gaseous CH2FCl, name: chlorofluoromethane | ωB97X-D3(BJ) | center–ligand internuclear distance R(C–H): 1.089 Å | C–F distance: 1.364 Å | C–Cl distance: 1.767 Å | chlorine–carbon–fluorine angle: 110 degrees | chlorine–carbon–hydrogen angle: 108 degrees | fluorine–carbon–hydrogen angle: 109 degrees
amorphous In-Ga-Zn oxide (In:Ga:Zn = 4:1:1), O atom (neighbours Ga at 1.85 Å (which has 5 O), In at 2.03 Å (4 O), In at 2.14 Å (6 O)), defect-free, quenched sample 2, 1 eV broadening, energy scale calibrated to ZnO's measured peak | r²SCAN with a full core hole (remark: such values missed their lab check; a learned potential made the glass) | rising-edge energy at 0.25 Mb in the O K-edge absorption spectrum: 531.87 eV | intensity-weighted mean energy of the O K-edge absorption (528–548 eV): 538.45 eV | energy of the 1st of 3 peaks in the oxygen K-edge X-ray absorption spectrum: 534.3 eV | O K-edge XAS peak position (peak 2 of 3): 536.5 eV | E_peak (O K-edge absorption, peak 3 of 3): 540.1 eV
the gas-phase reaction TaCl4(NHEt) → TaCl4 + NHEt | r²SCAN-D4//PBE0-D3(BJ) (remark: not checked against measurements) | ΔH_diss(298 K) of the bond: 321.0 kJ/mol
Si-substituted Hf0.5Zr0.5O2 with the tetragonal P42/nmc structure and an Si cation fraction of 6.25%, σ = 0, single SQS configuration, Hf15Zr15Si2O64 | HSE06 on r²SCAN+rVV10 geometries (remark: not checked against measurements; the tetragonal cell is distorted, and is tetragonal only on average) | highest occupied level relative to that of the polar Pca2_1 phase, aligned at the anions: -0.09 eV | lowest unoccupied level relative to that of the polar Pca21 phase, aligned at the anions: 0.10 eV
a-InGaZnO (In:Ga:Zn = 3:1:1), O atom (bonded to 3 In; 3.59 Å from the defect) at an O vacancy (charge 0; the missing O was bonded to 1 In and 2 Ga; nearest metals Ga at 1.6 Å, In at 1.7 Å, Ga at 2.4 Å, Zn at 2.6 Å and In at 3.4 Å) | DFT (r2SCAN) (remark: not checked against measurements; a learned potential made the glass; with the core hole its sign may differ) | initial-state O 1s core-level binding energy shift relative to the O average in the defect-free film: -0.12 eV | O 1s binding energy shift in the initial-state approximation, relative to the same atom without the defect: -0.19 eV
a-InGaZnO (In:Ga:Zn = 3:2:1), Ga atom (bonded to 5 O at 1.80 to 2.06 Å), quenched sample no. 2, free of defects | HSE06 on r²SCAN geometries (remark: such values missed their lab check; a learned potential made the glass) | ⁷¹Ga C_Q: -26.7 MHz
N at the Σ5 (210)[001] symmetric tilt grain boundary in fcc Cu, interstitial, 3.5 solute atoms per nm² | r²SCAN + Landauer transport (remark: this method missed its lab check on pure metals' clean boundaries; the solute changed the boundary's structure) | impurity-induced excess boundary resistance (resistance × area): 0.546 fΩ m² | specific resistance: 0.688 fΩ m² | 1 − T̄ (T̄ = mean electron transmission probability): 44.3 % | ballistic Landauer conductance per unit area: 0.6447 ×10¹⁵ S/m²
beta-Si3N4 (P63/m), Si on N's site next to a vacancy of N, charge -1, spin 1/2, on the N site with 3 Si at a mean 1.74 Å and the N site with 3 Si at a mean 1.74 Å, about C1 symmetry, nucleus: Si with 3 N at 1.75 to 1.77 Å, with the most spin | PBEsol on HSE06 geometries (remark: this charge is never the stable one; the isotropic part lacks core polarization) | ²⁹Si a_iso: -667 MHz | anisotropic ²⁹Si hyperfine constant b (A∥ = a + 2b): -35.2 MHz
C2H6(ads) on HfSi(210) (Si-term., b < c < a) | rev-vdW-DF2 | ΔE_ZPE upon adsorption: 0.02 eV | net Bader charge of the adsorbate: -0.04 e | change in work function due to adsorption of one adsorbate per 1.07 nm²: -0.41 eV | upper end of the adsorbate's harmonic vibrational spectrum: 3019 1/cm
Mo(HN(CH3)2)(NH2) adsorbed on Mo/N-terminated β-Mo2N(001) | optB88-vdW//rev-vdW-DF2 (remark: the same calculation in rev-vdW-DF2 missed its lab check) | formation energy referenced to solid Mo and gas-phase CH4, NH3 and H2: 0.63 eV
a bilayer of α-In2Se3-type In2S3 (fourfold side down) on α-In2Se3-type In2S3 (fourfold side up) sliding from AcBbA BcCaB to AcBbA CaAbC stacking, sites lettered from the bottom, anions in capitals | DFT (LDA) (remark: not checked against measurements; a layer's own planes slip at some shifts, so it may keep its form only by symmetry) | cell parameter a (kept at the isolated-layer value): 3.824 Å | change in electrostatic potential difference across the slab (vacuum above minus vacuum below): -18.4 mV | 2D ferroelectric polarization (half the magnitude of the out-of-plane dipole change per area on switching): 0.082 pC/m | critical shear stress for interlayer sliding: 371 MPa
methylated amorphous SiO2 (a model of SiOCH), with 2.8 Si-CH3 and 1.4 OH per nm², carrying the product of Ru(chd)(CO)3 → Ru(chd)(CO)2* + CO, reaction Ru(chd)(CO)2* + H2 → Ru(chd)(CO)2(H2) (which leaves the surface), lateral cell area 1.45 nm², under 10 Pa of gas | transition-state theory on r²SCAN+rVV10 (remark: not checked against measurements; one patch of a glass that a learned potential made; the slab may have a lower form) | activation energy of the reaction from the adsorbed state, from the local Arrhenius slope at 250 °C: 0.35 eV | log10(A / s⁻¹) for the reaction from the adsorbed state at 250 °C: 12.0 | log10 of the forward rate constant from the adsorbed state (s⁻¹) at 250 °C: 8.7 | base-10 logarithm of the reverse rate coefficient in s⁻¹ at 250 °C: 8.9 | log10 of the fraction of impinging molecules that react at 250 °C: -3.6
4-layer stack of H-MoTe2 in AbA CaC AbA BaB stacking, stacking listed bottom to top, anions in uppercase | rev-vdW-DF2 (remark: not checked against measurements) | ⟨φ⟩_2 − ⟨φ⟩_1 (layer averages of the electrostatic potential at the atoms, numbered from the lowest layer): 62.5 mV | ⟨φ⟩_3 − ⟨φ⟩_2 (layer averages of the electrostatic potential at the atoms, numbered from the lowest layer): -53.0 mV | ⟨φ⟩_4 − ⟨φ⟩_3 (layer averages of the electrostatic potential at the atoms, numbered from the lowest layer): -11.2 mV
monoclinic HfO2 (P21/c), Pb_Hf center, charge -2, atom: O with 2 Hf at 1.95 to 2.05 Å and 1 Pb at 2.27 Å, 2.3 Å from the defect | PBEsol ΔSCF on r²SCAN geometries (remark: such values missed their lab check) | O 1s core-level shift relative to the same site in the perfect crystal: -0.95 eV | O 1s core-level binding energy shift relative to the average over O sites in the perfect crystal: -1.19 eV
alpha-Al2O3 (R-3c), Cd on Al's site, in its lowest form at each charge | DD-r²SCAN (remark: the supercell may bias an open shell's anisotropy; not checked against measurements) | linear strain dependence of the formation energy under in-plane biaxial tension on (001), defect charge +1, Fermi level pinned at the valence band edge: -215 meV/% | ∂E_form/∂ε for [100] uniaxial loading with free lateral relaxation, tensile strain positive, charge +1, Fermi energy at the VBM: -76 meV/%
pristine tungsten (110) substrate, S atom (in CH3O2S; bonded to 2 O and C, and to W of the surface) of reacted MeSO3H (split into CH3O2S (on W) and OH (on W)), surface coverage 0.88 nm⁻² | PBEsol ΔSCF on r²SCAN+rVV10 geometries (remark: not checked against measurements; other products may be lower) | core-level S 2p3/2 binding-energy shift (relative to S bonded to 3 O and C in gaseous MeSO3H, after adding the adsorbate-free surface's work function): -3.34 eV
gaseous MoO2Br2, name: dibromodioxomolybdenum | binary-encounter-Bethe (BEB) theory on Hartree-Fock orbitals with an ωB97M-V threshold (remark: not checked against measurements; Hartree-Fock's electronic state may differ from DFT's) | peak total electron-impact ionisation cross-section: 12.8 Å² | electron energy at the peak of the ionisation cross section: 78 eV
gas-phase dissociative electron attachment e⁻ + AlMe2(SMe) → AlMe2⁻ + SMe | CCSD(T)//ωB97X-D3(BJ) (remark: not checked against measurements) | thermodynamic threshold energy at 0 K: 2.99 eV
an isolated pair of neutral Si and Rh atoms, lowest electronic state found, classical scattering by the repulsive part of the potential, Si striking Rh at rest, by laboratory energy | scalar-relativistic r²SCAN (remark: not checked against measurements) | Sn(E = 127 eV): 153 eV Å² | Sn(E = 382 eV): 289 eV Å² | Sn(E = 1273 eV): 486 eV Å² | Sn(E = 3819 eV): 701 eV Å²
near-interfacial V_O in an amorphous Al2O3/In3GaZn2O8 bilayer, both layers amorphous, site in the amorphous Al2O3 film, 2.0 Å off interface 1, bonds to 2 aluminum and 1 indium | TASK (remark: one site in one model; a metastable level in HSE06; a nearby site is lower; a lower state of another sort isn't counted; includes a wider rearrangement of the stack; not converged with the cell's size; a lower structure may be missing; the same calculation in HSE06 missed its lab check) | (+2/+1) charge transition level above the a-In3GaZn2O8 VBM: 2.04 eV
ZnO (wurtzite, [V_O] = 6.25% of O sites, uncompensated), Zn48O45 supercell, zero stress, monodomain | DFT (r2SCAN) (remark: not checked against measurements) | C11: 196 GPa | C12: 111 GPa | C13: 95 GPa | C33: 200 GPa | C44: 40 GPa
reduced-density amorphous InGaZnO4 (ρ = 5.53 g cm⁻³), O atom (bonded to 2 Ga and 1 Zn; 2.72 Å from the defect) at interstitial H (charge -1; as H on metal; nearest metals Zn at 1.6 Å, Zn at 2.0 Å, Zn at 2.6 Å, Ga at 3.1 Å and Ga at 3.2 Å) | DFT (r2SCAN) (remark: such values missed their lab check; a learned potential made the glass; usually not the lowest form at this charge) | C_Q(¹⁷O): -5.16 MHz | asymmetry parameter of the nuclear quadrupole interaction: 0.48
aqueous-phase reaction of HF and CH3COOH with the silicon cluster model Si(SiH3)F2-SiH3 that breaks the Si–Si bond, 3 additional explicit water molecules, 1 M preassociated etchant, associative pathway | ωB97M-V/C-PCM//B3LYP-D4 (remark: this method missed its lab check) | reactant-complex free energy at 25 °C, referenced to the free reactants: 23.9 kJ/mol | relative Gibbs free energy of TS1 (Si-F bond forming and 2 H transfers, 25 °C, separated reactants set to zero): 34.5 kJ/mol | relative free energy ΔG of the adduct IM1 at 25 °C (separated reactants taken as zero): 22.2 kJ/mol | free energy of intermediate 2, with the bond cleaved and a new group on the centre, relative to the isolated reactants at 25 °C: 86.8 kJ/mol | ΔG of the product complex vs. separated reactants (25 °C): -100.6 kJ/mol
addition MoOCl4(g) + SiH4(g) → MoH(SiH3O)Cl4(g) | ωB97M-V on a saddle from the learned potential OrbMol-v2 (remark: not checked against measurements; DFT didn't confirm this saddle) | singlet TS electronic energy with respect to the isolated reactants: 113.8 kJ/mol